According to r²SCAN, Zn6STe5 [P3m1] has a median of the energy distribution of optical transitions of 4.975 eV.
At the HISS level, CoPtFe6 intermetallic [P-6m2, No. 187] (remark: not the ground state) shows a D(E) averaged from about 0.2 eV below to about 0.2 eV above EF of 0.360 states/eV per atom, a degree of spin polarisation around EF of -29.05 % and a maximum site-projected spin moment of 3.340 μ_B.
At the DFT-LDA level, Cu2TiSe2Te [Imm2, No. 44] (remark: doubtful: it includes the strain energy of another functional's geometry) shows a ΔEf of -0.40 eV/atom.
According to GGA-PBEsol, In4Ga3P6Sb [R3m, No. 160] has a G_VRH of 34.45 GPa, a Young's modulus E in the Hill approximation of 88.24 GPa, an elastic stiffness coefficient c11 of 117.1 GPa, an elastic stiffness coefficient c12 of 45.25 GPa, an elastic stiffness coefficient c13 of 36.67 GPa and an elastic stiffness coefficient c33 of 132.4 GPa.
At the PBEsol+DMFT level, MoSe2 [P-3m1] (on the lattice of NbSe2) shows a theoretical Eg of 0.00 eV. In the lab, unstrained MoSe2 (2H, P63/mmc) shows a band gap of 1.1 eV (indirect).
At the GW (G₀W₀@HSE06) level, TlAlPAs [Pmm2, No. 25] (lattice fixed to that of InAlPAs) shows a theoretical Eg of 1.03 eV.
At the HSE level, Cd2InSbO6 [R3, No. 146] shows a unit cell dimension a of 5.545 Å, a cell parameter along the c axis of 14.16 Å, a mass density of 7.365 g/cm³, an avg. NN distance rNN of 2.052 Å, a min. Sb–1NN distance of 1.981 Å and a largest Sb–ligand distance in the first coordination shell of 2.009 Å. Experiment gives Cd2InSbO6 (rhombohedral Mg3TeO6 type, R-3) a density of 7.01 g/cm³ (X-ray density).
At the SCAN level, Ne (neon) [Im-3m, No. 229] (remark: doubtful) shows a directionally averaged hole effective mass (harmonic mean) of 5.835 m_e.